DFT results

Calculations on an N atom (bonded to 2 H, and to 2 W of the surface) of intact adsorbed NH2 on pristine W(110) (coverage 0.88 per nm²) with r2SCAN+rVV10 (remark: at best metastable, as a reacted form is lower) yield a shortest bond length N-H of 1.01 Å, a longest bond length N-H of 1.02 Å, a bond length N-W (to the surface) of 2.17 Å and a height above the adsorbate-free surface's top heavy atom of 1.8 Å.